DFT results

PBEsol gives Ta₄As₃P (C2, monoclinic) a ΔE_mix vs. I41md TaAs and I41md TaP of 10.84 meV/atom.